{"formula": "CoMo₄Ti₅", "sg": "P4/mmm", "xc": "PBEsol", "N(E) within ~0.2 eV of EF [states/eV per atom]": 1.311, "degree of spin polarisation around EF [%]": -1.72, "maximum site-projected spin moment [μ_B]": 0.517}
{"formula": "Cd₇S₂Se₂Te₃", "sg": "R3m", "xc": "r²SCAN", "formation energy [eV per atom]": -0.6}